Calculated properties

orthorhombic BaPd<sub>2</sub>Bi (Pmmn) by r2SCAN+rVV10 -> V<sub>zz</sub> at the Ba nucleus -8.91 ×10²¹ V/m², EFG asymmetry parameter η at the Ba site 0.57, absolute value of the nuclear quadrupole coupling constant of barium 50.9 MHz, maximum barium nuclear quadrupole resonance (NQR) frequency 26.8 MHz, V<sub>zz</sub> at the Pd nucleus 11.9 ×10²¹ V/m², EFG asymmetry parameter η at the Pd site 0.17
monoclinic Cu<sub>5</sub>Al (C2/m) by r2SCAN -> V<sub>zz</sub> at the Al nucleus 0.26 ×10²¹ V/m², EFG asymmetry parameter η at the Al site 0.84, absolute value of the nuclear quadrupole coupling constant of aluminum 0.911 MHz, maximum aluminum nuclear quadrupole resonance (NQR) frequency 0.247 MHz